[PBEsol (partly with r2SCAN force constants) + T-matrix and Boltzmann transport] ZB indium phosphide, Au on the In site, neutral defect with 2 unpaired electrons (remark: the same calculation in r2SCAN missed its lab check; leaves out scattering by the defect's spin or reorientation; from a small supercell, whose images affect the defect strongly; sensitive to a small gap between the defect's levels): k_L (300 K, defect conc. 1e17 cm⁻³) = 50.4 W m⁻¹ K⁻¹, phononic thermal conductivity at room temperature with 1 × 10¹⁸ defects per cubic centimeter = 45.6 W m⁻¹ K⁻¹, lattice heat conductivity for 1 × 10¹⁹ defects per cubic centimeter at room temperature = 30.4 W m⁻¹ K⁻¹, lattice thermal conductivity at room temperature for a defect concentration of 1 × 10²⁰ cm⁻³ = 13.6 W m⁻¹ K⁻¹
[PBEsol (partly with r2SCAN force constants) + T-matrix and Boltzmann transport] 3C-silicon carbide, Sn on the C site, neutral charge state, defect density 1×10²⁰ cm⁻³ (remark: the same calculation in r2SCAN missed its lab check; may not be converged in the phonon mesh): κ_lat at room temperature with the defects modeled as pure mass disorder = 180 W m⁻¹ K⁻¹, lattice thermal conductivity at room temperature with defect scattering from force-constant changes only = 271 W m⁻¹ K⁻¹
[r2SCAN + T-matrix and Boltzmann transport] beta-gallium oxide [C2/m], Sb on the Ga site, neutral defects on octahedrally coordinated Ga sites at 1×10²⁰ cm⁻³, lattice constants a > c > b (remark: this method missed its lab check): lattice thermal conductivity along the a axis at room temperature = 10.1 W m⁻¹ K⁻¹, b-axis lattice thermal conductivity κ_lat at room temperature = 16.8 W m⁻¹ K⁻¹, κ_lat normal to the ab plane at room temperature = 13.4 W m⁻¹ K⁻¹
[HSE06 (partly with r2SCAN force constants) + T-matrix and Boltzmann transport] beta-silicon nitride, B at an interstitial site, +1 charge state, excluding phonon scattering by free carriers, isotropic average (remark: the same calculation in r2SCAN missed its lab check on dopants that give free carriers; the defect's scattering is probably a little low; this method makes the pure crystal's conductivity far too high): k_L (300 K, defect conc. 1e17 cm⁻³) = 204 W m⁻¹ K⁻¹, phononic thermal conductivity at room temperature with 1 × 10¹⁸ defects per cubic centimeter = 201 W m⁻¹ K⁻¹, lattice heat conductivity for 1 × 10¹⁹ defects per cubic centimeter at room temperature = 180 W m⁻¹ K⁻¹, lattice thermal conductivity at room temperature for a defect concentration of 1 × 10²⁰ cm⁻³ = 109 W m⁻¹ K⁻¹, phonon thermal conductivity at room temperature and a defect density of 1 × 10²¹ cm⁻³ = 45.7 W m⁻¹ K⁻¹
[r2SCAN + T-matrix and Boltzmann transport] zinc-blende GeSi, Pd on the Si site, ordered model, charge q = 0, n_def = 1×10²⁰ cm⁻³ (remark: this method missed its lab check; may not be converged in the phonon mesh; rough, as its electronic state depends on the k-points; the real, disordered material conducts heat much less well; rough, as an atom is too loosely held to be harmonic): κ_lat at room temperature with the defects modeled as pure mass disorder = 63.9 W m⁻¹ K⁻¹, lattice thermal conductivity at room temperature with defect scattering from force-constant changes only = 20.1 W m⁻¹ K⁻¹
[r2SCAN + T-matrix and Boltzmann transport] diamond (carbon), substitutional Pt impurity, -1 charge state with 3 unpaired e⁻, excluding scattering by free carriers (remark: this method missed its lab check on dopants that give free carriers; leaves out scattering by the defect's spin or reorientation; rough, as it's largely extrapolated to long waves): phonon thermal conductivity at room temperature and a defect density of 1 × 10²¹ cm⁻³ = 83.9 W m⁻¹ K⁻¹
[r2SCAN + T-matrix and Boltzmann transport] wurtzite gallium nitride, In on the Ga site, neutral defects, 1 × 10²⁰ cm⁻³, directionally averaged (remark: this method missed its lab check): κ_lat at room temperature with the defects modeled as pure mass disorder = 172 W m⁻¹ K⁻¹, lattice thermal conductivity at room temperature with defect scattering from force-constant changes only = 199 W m⁻¹ K⁻¹
[PBEsol (partly with r2SCAN force constants) + T-matrix and Boltzmann transport] periclase (magnesium oxide), As at an interstitial site, charge state +3, free-carrier scattering neglected (remark: the same calculation in r2SCAN missed its lab check on dopants that give free carriers; the defect's scattering is probably a little low): k_L (300 K, defect conc. 1e17 cm⁻³) = 54.2 W m⁻¹ K⁻¹, phononic thermal conductivity at room temperature with 1 × 10¹⁸ defects per cubic centimeter = 53.6 W m⁻¹ K⁻¹, lattice heat conductivity for 1 × 10¹⁹ defects per cubic centimeter at room temperature = 48.5 W m⁻¹ K⁻¹, lattice thermal conductivity at room temperature for a defect concentration of 1 × 10²⁰ cm⁻³ = 28.7 W m⁻¹ K⁻¹, phonon thermal conductivity at room temperature and a defect density of 1 × 10²¹ cm⁻³ = 10.4 W m⁻¹ K⁻¹
[r2SCAN + T-matrix and Boltzmann transport] zinc-blende boron arsenide, Zn at an interstitial site, charge +2, defect conc. 1E20 cm-3, w/o free-carrier scattering (remark: this method missed its lab check on dopants that give free carriers): lattice thermal conductivity (T = 300 K, boundary mean free path Λ_b = 20 nm) = 16.8 W m⁻¹ K⁻¹, lattice thermal conductivity (T = 300 K, boundary mean free path Λ_b = 100 nm) = 39.0 W m⁻¹ K⁻¹, lattice thermal conductivity (T = 300 K, boundary mean free path Λ_b = 1000 nm) = 70.7 W m⁻¹ K⁻¹
[HSE06 (partly with r2SCAN force constants) + T-matrix and Boltzmann transport] zinc-blende gallium phosphide [F4̄3m], Ga vacancy, charge state -3, free-carrier scattering neglected (remark: the same calculation in r2SCAN missed its lab check on dopants that give free carriers; the defect's scattering is probably a little low; the change in the bonds probably reaches beyond the atoms calculated; from a small supercell, whose images affect the defect strongly; a lower structure may have been missed; this charge state may not be the stable one): k_L (300 K, defect conc. 1e17 cm⁻³) = 113 W m⁻¹ K⁻¹, phononic thermal conductivity at room temperature with 1 × 10¹⁸ defects per cubic centimeter = 108 W m⁻¹ K⁻¹, lattice heat conductivity for 1 × 10¹⁹ defects per cubic centimeter at room temperature = 77.8 W m⁻¹ K⁻¹, lattice thermal conductivity at room temperature for a defect concentration of 1 × 10²⁰ cm⁻³ = 32.9 W m⁻¹ K⁻¹, phonon thermal conductivity at room temperature and a defect density of 1 × 10²¹ cm⁻³ = 11.6 W m⁻¹ K⁻¹
[HSE06 (partly with r2SCAN force constants) + T-matrix and Boltzmann transport] wurtzite aluminum nitride, Zn on the Al site, -1 charge state, excluding phonon scattering by free carriers, isotropic average (remark: the same calculation in r2SCAN missed its lab check on dopants that give free carriers; the defect's scattering is probably a little low): k_L (300 K, defect conc. 1e17 cm⁻³) = 339 W m⁻¹ K⁻¹, phononic thermal conductivity at room temperature with 1 × 10¹⁸ defects per cubic centimeter = 332 W m⁻¹ K⁻¹, lattice heat conductivity for 1 × 10¹⁹ defects per cubic centimeter at room temperature = 285 W m⁻¹ K⁻¹, lattice thermal conductivity at room temperature for a defect concentration of 1 × 10²⁰ cm⁻³ = 166 W m⁻¹ K⁻¹, phonon thermal conductivity at room temperature and a defect density of 1 × 10²¹ cm⁻³ = 62.8 W m⁻¹ K⁻¹
[r2SCAN + T-matrix and Boltzmann transport] cubic aluminum phosphide, O on the P site, q = +1, O relaxed off-site, no electron–phonon scattering, defect density 1e20 cm⁻³ (remark: this method missed its lab check on dopants that give free carriers; the defect's scattering is probably a little low): lattice thermal conductivity (T = 300 K, boundary mean free path Λ_b = 20 nm) = 10.4 W m⁻¹ K⁻¹, lattice thermal conductivity (T = 300 K, boundary mean free path Λ_b = 100 nm) = 20.3 W m⁻¹ K⁻¹, lattice thermal conductivity (T = 300 K, boundary mean free path Λ_b = 1000 nm) = 34.3 W m⁻¹ K⁻¹
[r2SCAN + T-matrix and Boltzmann transport] zinc-blende indium arsenide, Si at an interstitial site, charge +2, defect conc. 1E20 cm-3, w/o free-carrier scattering (remark: this method missed its lab check on dopants that give free carriers; the defect's scattering is probably a little low; the host's gap nearly or wholly closes in this functional): κ_L (300 K, massless defect, IFC perturbation only) = 15.7 W m⁻¹ K⁻¹
[HSE06 (partly with r2SCAN force constants) + T-matrix and Boltzmann transport] c-indium oxide, Ag on the In site, In site with C2 symmetry, neutral charge state (remark: the same calculation in r2SCAN missed its lab check; the change in the bonds probably reaches beyond the atoms calculated): k_L (300 K, defect conc. 1e17 cm⁻³) = 12.8 W m⁻¹ K⁻¹, phononic thermal conductivity at room temperature with 1 × 10¹⁸ defects per cubic centimeter = 12.7 W m⁻¹ K⁻¹, lattice heat conductivity for 1 × 10¹⁹ defects per cubic centimeter at room temperature = 12.7 W m⁻¹ K⁻¹, lattice thermal conductivity at room temperature for a defect concentration of 1 × 10²⁰ cm⁻³ = 12.2 W m⁻¹ K⁻¹, phonon thermal conductivity at room temperature and a defect density of 1 × 10²¹ cm⁻³ = 9.48 W m⁻¹ K⁻¹
[r2SCAN + T-matrix and Boltzmann transport] BN [F-43m], Ga on B's site, neutral, 1e20 defects/cm³ (remark: this method missed its lab check): lattice thermal conductivity (T = 300 K, boundary mean free path Λ_b = 20 nm) = 56.5 W m⁻¹ K⁻¹, lattice thermal conductivity (T = 300 K, boundary mean free path Λ_b = 100 nm) = 136 W m⁻¹ K⁻¹, lattice thermal conductivity (T = 300 K, boundary mean free path Λ_b = 1000 nm) = 230 W m⁻¹ K⁻¹
[PBEsol (partly with r2SCAN force constants) + T-matrix and Boltzmann transport] diamond cubic silicon [Fd3̄m], substitutional As impurity, charge state +1, free-carrier scattering neglected (remark: the same calculation in r2SCAN missed its lab check on dopants that give free carriers): k_L (300 K, defect conc. 1e17 cm⁻³) = 131 W m⁻¹ K⁻¹, phononic thermal conductivity at room temperature with 1 × 10¹⁸ defects per cubic centimeter = 130 W m⁻¹ K⁻¹, lattice heat conductivity for 1 × 10¹⁹ defects per cubic centimeter at room temperature = 120 W m⁻¹ K⁻¹, lattice thermal conductivity at room temperature for a defect concentration of 1 × 10²⁰ cm⁻³ = 85.1 W m⁻¹ K⁻¹, phonon thermal conductivity at room temperature and a defect density of 1 × 10²¹ cm⁻³ = 38.1 W m⁻¹ K⁻¹
[r2SCAN + T-matrix and Boltzmann transport] indium gallium zinc oxide [R3m], Si on the Ga site, ordered cell, q = +1, no phonon-electron scattering, n_def = 1e20 cm⁻³, isotropic average (remark: this method missed its lab check on dopants that give free carriers; the real, disordered material conducts heat much less well): κ_lat at room temperature with the defects modeled as pure mass disorder = 24.2 W m⁻¹ K⁻¹
[PBEsol (partly with r2SCAN force constants) + T-matrix and Boltzmann transport] α-alumina [R3̄c], Sr on the Al site, q = -1, Sr relaxed off-site, no electron–phonon scattering, defect density 1e20 cm⁻³ (remark: the same calculation in r2SCAN missed its lab check on dopants that give free carriers; the defect's scattering is probably a little low): in-plane (⊥ c) lattice thermal conductivity at room temperature = 26.0 W m⁻¹ K⁻¹, c-axis lattice thermal conductivity κ_L at room temperature = 25.9 W m⁻¹ K⁻¹
[HSE06 (partly with r2SCAN force constants) + T-matrix and Boltzmann transport] diamond-cubic germanium [Fd3̄m], substitutional Au impurity, charge -1, defect conc. 1E20 cm-3, w/o free-carrier scattering (remark: the same calculation in r2SCAN missed its lab check on dopants that give free carriers; rough, as its electronic state depends on the k-points; the force constants are rough): κ_lat at room temperature with the defects modeled as pure mass disorder = 43.1 W m⁻¹ K⁻¹, lattice thermal conductivity at room temperature with defect scattering from force-constant changes only = 26.6 W m⁻¹ K⁻¹
[r2SCAN + T-matrix and Boltzmann transport] ZB gallium arsenide, Bi on the Ga site, neutral charge state, defect density 1×10²⁰ cm⁻³ (remark: this method missed its lab check): κ_lat at room temperature with the defects modeled as pure mass disorder = 24.8 W m⁻¹ K⁻¹, lattice thermal conductivity at room temperature with defect scattering from force-constant changes only = 21.3 W m⁻¹ K⁻¹
[HSE06 (partly with r2SCAN force constants) + T-matrix and Boltzmann transport] zinc-blende AlAs [F-43m], interstitial Fe, neutral, 2 unpaired electrons, 1e20 defects/cm³ (remark: the same calculation in r2SCAN missed its lab check; leaves out scattering by the defect's spin or reorientation): κ_L (300 K, massless defect, IFC perturbation only) = 72.7 W m⁻¹ K⁻¹
[r2SCAN + T-matrix and Boltzmann transport] argutite (germanium dioxide), C on the O site, neutral defects, 1 × 10²⁰ cm⁻³, directionally averaged (remark: this method missed its lab check; the change in the bonds probably reaches beyond the atoms calculated): κ_lat at room temperature with the defects modeled as pure mass disorder = 53.3 W m⁻¹ K⁻¹, lattice thermal conductivity at room temperature with defect scattering from force-constant changes only = 46.3 W m⁻¹ K⁻¹
[PBEsol (partly with r2SCAN force constants) + T-matrix and Boltzmann transport] AlSb [F-43m], Cu on Al's site, charge -2, no free-carrier scattering, 1e20 defects/cm³ (remark: the same calculation in r2SCAN missed its lab check on dopants that give free carriers; the defect's scattering is probably a little low): lattice thermal conductivity at room temperature with defect scattering from force-constant changes only = 33.3 W m⁻¹ K⁻¹
[PBEsol (partly with r2SCAN force constants) + T-matrix and Boltzmann transport] wurtzite BeO [P63mc], H on O's site, charge +1, no free-carrier scattering, 1e20 defects/cm³, averaged over directions (remark: the same calculation in r2SCAN missed its lab check on dopants that give free carriers; the defect's scattering is probably a little low): lattice thermal conductivity at room temperature with defect scattering from force-constant changes only = 206 W m⁻¹ K⁻¹